DFT results

HfZr3C2Te2 (P3m1)
functional: DFT-r2SCAN
average interband ε₂ between 800 and 2500 nm: 30

ZrNi6Ga (P4/mmm)
functional: DFT-r2SCAN
Fermi-level density of states: 0.53 per eV per atom

Y10Sb3Se7 (C2/m)
functional: r²SCAN+rVV10
occupied Se 4p band centre relative to EF: -5.15 eV

CoInTeO6 (P312)
functional: r²SCAN+U
stiffness coefficient c11: 357 GPa
stiffness coefficient c12: 140 GPa
stiffness coefficient c13: 119 GPa
stiffness coefficient c33: 235 GPa
stiffness coefficient c44: 85.8 GPa
stiffness coefficient c15: 2.5 GPa

BaAuIn2Si (I4mm)
functional: DFT-r2SCAN
real relative permittivity (n² − k²) at 633 nm: 6.3
imaginary part of the relative permittivity at 633 nm: 27

CoPt (P4/nmm)
functional: DFT-r2SCAN
small-sphere absorption in water over the 400–700 nm range: 13 μm²/μm³
small-sphere absorption in water over the 700–1350 nm range: 2.9 μm²/μm³

Cs2SiO2(OH)2 (P-1)
functional: DFT-r2SCAN
electron effective mass: 0.45 m_e

MnRhPd6 (C2/m)
functional: DFT-r2SCAN
Fermi-level density of states: 0.97 per eV per atom

Ca3Au4P2 (C2/m)
functional: DFT-r2SCAN
interband imaginary permittivity ε″ at 0.5 eV: 6.4
interband imaginary permittivity ε″ at 0.75 eV: 4.0
interband imaginary permittivity ε″ at 1 eV: 3.4
interband imaginary permittivity ε″ at 1.25 eV: 3.5
interband imaginary permittivity ε″ at 1.5 eV: 6.0
interband imaginary permittivity ε″ at 2 eV: 19

Mg2In6Sn (P-1)
functional: DFT-r2SCAN
stiffness coefficient c11: 62.1 GPa
stiffness coefficient c12: 36.7 GPa
stiffness coefficient c13: 33.6 GPa
stiffness coefficient c22: 58.2 GPa
stiffness coefficient c23: 38.4 GPa
stiffness coefficient c33: 62.0 GPa

Sc3RhGa5 (P-62m)
functional: DFT-r2SCAN
bare Drude plasma energy: 3.25 eV
lowest-energy plasmon: 14.90 eV
solar energy absorption of an opaque layer: 47 %
visible transmittance T_vis at a film thickness of 10 nm: 19 %
energy width ΔE of the hyperbolic window: 0.00 eV
average interband ε₂ between 800 and 2500 nm: 29

Ta2Mn3Co (R-3m)
functional: DFT-r2SCAN
average Ta Bader charge: 0.76 e
average Mn Bader charge: -0.24 e
average Co Bader charge: -0.82 e